Computed values

## In4Ga2PAs5 in Pmm2, Sb_As defect (site 3 of 5), substitution level 1/10
r2SCAN meta-GGA results
ΔE_sub: 0.60 eV

## Ti5NbC3 in C2/m, Hf substituting for Ti (site 2 of 4), 1 in 20
GGA-PBEsol results
ΔE_sub: 0.24 eV

## CaRuBN in P4/nmm, P substituting for N, 1 in 8
MACE-MPA-0 (machine-learned potential) results
ΔE_sub: 0.22 eV

## chalcopyrite AgGaSe2, Te_Se defect, substitution level 1/16
DFT-LDA results
remark: doubtful: it includes the strain energy of another functional's geometry
ΔE_sub: 0.52 eV